compound; symmetry; system; functional; remark; result
Cu5Si; P-62m; -3% uniaxial strain along [11-20]; PBEsol; -; average volume per atom 11 Å^3/atom
OsHBr₆; C2/m; at 8 GPa; PET-OMat-S+D3(BJ) (machine-learned potential); -; average volume per atom 20 Å^3/atom
In₂MgGeN₄; I-42m; -1.5% biaxial strain in the (100) plane, other dimensions held; r2SCAN; without LO-TO splitting; top zone-centre optical mode 720 cm-1
In₃Pd₃Pt₃Sc₂Zr; Imm2; -; HSE06; -; formation energy -1.1 eV atom⁻¹
ScGaAl2N4; P4mm; at 6 GPa; PBEsol; -; "frequency of the lowest Γ-point optical mode (negative values denote imaginary frequencies) 157.3 cm-1; orientation-averaged phonon thermal conductivity at 300 K 11.64 W/m-K; κph(300 K) perpendicular to the c axis 12.94 W/m-K; lattice thermal conductivity κL along c at 300 K 9.042 W/m-K; direction-averaged lattice contribution to the thermal conductivity at 300 K with every element isotopically pure 11.66 W/m-K"
α-AuO₂F₆; -; at 1 GPa; LDA; -; magnetic moment 0.1 μ_B/atom
CoPdAgIn; Pmmm; -; AM05+SOC; -; magnetic moment 0.3 μ_B/atom
MoNbN₂; Pmc2₁; -; r2SCAN; -; formation energy -0.9 eV atom⁻¹
Zn₂HgCd₃Te₆; P3m1; -; r²SCAN+D3(BJ); -; hole effective mass (harmonic mean over directions) 0.211 m0
vulcanite CuTe; Pmmn; +4.5% biaxial strain in the (001) plane; r²SCAN+D3(BJ); -; "distance from Te to its farthest first-shell neighbor 2.648 Å; (001) out-of-plane strain -5.401 %"
KRb₅O₂Te; P4/mmm; -; PBEsol; -; "VRH shear modulus G 6.09 GPa; E_Hill 16.35 GPa; c11 29.48 GPa; c12 7.46 GPa; c13 14.31 GPa"
Al₂Pd; Fm-3m; +4.5% shear strain between [110] and [001]; EAM (force field); -; "strain-induced change in total energy -4.811 meV per atom; shear stress -1.730 GPa"
Ba2Hf3S8; C2/m; -; r2SCAN; -; "crystallographic density Dx 4.990 g cm⁻³; nearest-neighbor distance averaged over all atoms 2.607 Å; cell parameter a 14.96 Å; unit-cell edge length b 7.624 Å; cell length c 6.553 Å; conventional-cell β 108.2 °"
GaIn₃As₂Sb₂; C2/m; -; r²SCAN-L; -; average DOS within approximately ±0.2 eV of the Fermi level 0.539 states/eV per atom
zinc-blende indium antimonide; -; +3.6% uniaxial strain along [110]; r2SCAN; -; frequency of the lowest Γ-point optical mode (negative values denote imaginary frequencies) 166.3 cm-1
GeGa₂O₄; Ama2; -1% biaxial strain in the (010) plane; PBEsol; -; εs 11
Ag₂Ca; Imma; +3% biaxial strain in the (010) plane; HSE06; -; "average DOS within approximately ±0.2 eV of the Fermi level 0.332 states/eV per atom; strain-induced change in total energy 13.74 meV per atom; ⟨σ∥⟩ (tension positive) 2.842 GPa"
GaAuTe₂; I-42d; +1.2% uniaxial strain along [110]; r²SCAN0; -; "strain-induced change in total energy 0.876 meV per atom; uniaxial stress (tension positive) 0.800 GPa"
Cd2Sn2As2BiSb; C2; at 2 GPa; HSE06; -; theoretical bandgap 0.2 eV
B2 RuTi; Pm-3m; -; r²SCAN+SOC; -; "average DOS within approximately ±0.2 eV of the Fermi level 0.224 states/eV per atom; ⟨vF⟩ 7.436 10⁵ m/s"
ZnCd2C3N6; C2/m; -; vdW-DF-cx; doubtful; hole effective mass (harmonic mean over directions) 0.862 m0
AgScMg₂; P4mm; -; PBEsol; -; compression modulus 56 GPa
PtPd₃Sc₂; R-3m; -; PBEsol; -; formation energy -0.8 eV atom⁻¹
Sn₂Cs₂Br₄ClI; Amm2; -; r2SCAN; -; theoretical bandgap 1.1 eV
Ba2Sc2O5; P4/mmm; -; LDA; -; frequency of the lowest Γ-point optical mode (negative values denote imaginary frequencies) 77.06 cm-1
Al₃InN₂As₂; P3m1; -; PBEsol; -; frequency of the lowest Γ-point optical mode (negative values denote imaginary frequencies) 47.34 cm-1
Ag₃Zr₂; I4/mmm; -; PBEsol; without LO-TO splitting; top zone-centre optical mode 180 cm-1
Ti5Pd; P4/mmm; -; r²SCAN-L; -; formation energy -0.2 eV atom⁻¹
Cu₂Ag; I4/mcm; -; HSE06; -; theoretical bandgap 0.0 eV
3R-indium monoselenide; -; -1.6% uniaxial strain along [11-20]; LDA; -; average volume per atom 28 Å^3/atom
Ti3Ni3GeSi2; P-62m; -; PBEsol; doubtful; intrinsic resistivity at 300 K 138 μΩ·cm
SnGeSi; Cm; -; HSE06; -; theoretical bandgap 0.6 eV